Simulation summary

Compound & Symmetry & Case & Functional & Remark & Result & experiment \\
\hline
MnCoP & Pnma & P-site S (SP), doped with 25% sulfur & GGA-PBEsol & - & electronic density of states near the Fermi level (within about 0.4 eV) 0.547 states/eV per atom; spin polarization near the Fermi level -28.47 %; total spin moment per cell 11.38 Bohr magnetons; maximum local spin moment 2.542 Bohr magnetons & - \\
Al$_{4}$HfZrC$_{5}$ & R3m & neutral C vacancy (VC) (site 5 of 5), calculated in a cell of 33 atoms & GGA-PBE & - & electronic density of states near the Fermi level (within about 0.4 eV) 0.081 states/eV per atom & - \\
(0001)-oriented beta-Si$_{3}$N$_{4}$ surface & - & 7.2 Å slab & HSE06@PBE & - & ionization energy 6.61 eV & - \\
ilmenite-type MgSnO$_{3}$ & - & - & LDA & - & calculated E$_{gap}$ 2.89 eV & MgSnO3 (phase not stated): optical gap 3.38 eV (film, direct allowed, spray-deposited from 1:1 Mg:Sn solution, annealed at 500 C, Tauc plot) \\
zinc-blende CuCl & F-43m & (110) surface, 9.4 Å film & r²SCAN+D3(BJ) & - & calculated direct gap E$_{g}$,dir 1.445 eV & bulk CuCl (sphalerite, F-43m): band gap 3.4 eV (4.2 K, direct) \\
NbW$_{2}$MoS$_{8}$ & Pmm2 & S-site Br (BrS) (next to 2 Mo and 1 W), substituted fraction x = 1/32 & LDA & doubtful: it includes the strain energy of another functional's geometry & energy of substitution 0.41 eV & - \\
Na3BN2 & P21/c & neutral Na vacancy (4-fold site), 24-atom cell, from the pure elements & GGA-PBE & - & formation energy E$_{f}$ 2.28 eV & - \\
(11$\bar{2}$0)-oriented Nb$_{2}$CoCuSn$_{2}$ surface & P3m1 & 6.5 Å slab & GGA-PBE & - & electron work function 4.52 eV & - \\
W$_{2}$S$_{3}$Se & P$\bar{6}$m2 & neutral W vacancy (VW) (site 2 of 3), calculated in a cell of 36 atoms & optB88-vdW & - & calculated ε(lowest unoccupied) − ε(highest occupied) 0.000 eV & - \\
KBiS$_{2}$ & - & film with its surfaces parallel to the (11$\bar{2}$0) planes, thickness of about 10 Å, with substitution of the outermost K by Na & LDA & - & ionization energy 5.02 eV & - \\
Cr2BrCl5 & - & sheet & GGA-PBEsol & doubtful: the cell and its end members may not have kept one structure & ΔE$_{mix}$ vs. isostructural 2D CrCl$_{3}$ and 2D CrBr$_{3}$ 1.895 meV/atom & - \\
InTe & I4/mcm & Te-site Br (BrTe), substituted fraction x = 1/16 & PET-OMat-S (machine-learned potential) & - & energy of substitution -0.65 eV & - \\
antiperovskite Ti$_{3}$InC & - & In-site Mg (MgIn), doped with 25% magnesium & WC & - & electronic density of states near the Fermi level (within about 0.4 eV) 0.670 states/eV per atom & - \\
CoCuTe$_{4}$ & P2$_{1}$/c & - & GGA-PBE & - & electronic density of states near the Fermi level (within about 0.4 eV) 0.413 states/eV per atom & - \\
(110)-oriented beta-Y$_{2}$Si$_{2}$O$_{7}$ surface & C2/m & 16.3 Å slab & r²SCAN & - & ionization energy 6.55 eV & - \\
(001)-oriented ZrTa$_{2}$C$_{3}$ surface & Immm & 9.6 Å slab & GGA-PBE & - & surface energy σ 3.66 J m⁻² & - \\
(11$\bar{2}$0)-oriented L11 PtCu surface & R$\bar{3}$m & 8.2 Å slab & optB86b-vdW & - & electronic density of states near the Fermi level (within about 0.2 eV) 0.854 states/eV per atom & - \\
(11$\bar{2}$0)-oriented GaAlNP surface & P3m1 & 8.7 Å slab & r²SCAN & - & electron affinity χ 4.12 eV & - \\
(010)-oriented Nb$_{2}$CN surface & C2/m & 7.9 Å slab & r²SCAN & - & electron work function 3.56 eV & - \\
(11$\bar{2}$0)-oriented WC-type TaN surface & - & 8.9 Å slab & WC & - & electronic density of states near the Fermi level (within about 0.2 eV) 0.520 states/eV per atom & - \\
InGa$_{5}$N$_{6}$ & R3 & neutral Ga vacancy (VGa) (site 2 of 3), calculated in a cell of 24 atoms & LDA & - & total spin moment per cell 3 Bohr magnetons; maximum local spin moment 0.273 Bohr magnetons & - \\
AuGaO3 & Cc & - & PBE+D3(BJ) & - & calculated direct gap E$_{g}$,dir 1.378 eV & - \\
Hf$_{3}$S$_{5}$Te & R3 & free-standing 2D crystal, 1L nanosheet & PBE+D3(BJ) & doubtful & ionization energy 5.77 eV & - \\
Cr$_{5}$Te$_{8}$ & C2/m & Cr-site Fe (FeCr) (7-fold site), substituted fraction x = 1/10 & PET-OMat-S (machine-learned potential) & - & energy of substitution 0.62 eV & - \\